Calculations on the Cl_O–H_i pair in sapphire (Al2O3) (charge state +2) with r²SCAN (remark: such values missed their lab check) yield an initial-state O 1s core-level shift ΔEB with respect to the perfect crystal for the atom at 1.8 Å from the defect centre of 0.96 eV, an O 1s binding energy shift from the defect-free crystal in the initial-state approximation, for one atom 2.0 Å from the defect centre (lower value of 2 site types at this distance) of 1.21 eV, an initial-state O 1s core-level binding energy shift relative to the pristine crystal for an atom 2.0 Å from the defect center (higher value of 2 inequivalent site types at that distance) of 2.01 eV, an initial-state O 1s core-level shift ΔEB with respect to the perfect crystal for the atom at 2.1 Å from the defect centre of 0.82 eV, an initial-state O 1s core-level shift ΔEB with respect to the perfect crystal for the atom at 2.3 Å from the defect centre of -0.36 eV and an O 1s binding energy shift from the defect-free crystal in the initial-state approximation, for one atom 3.3 Å from the defect centre (lower value of 2 site types at this distance) of 1.29 eV.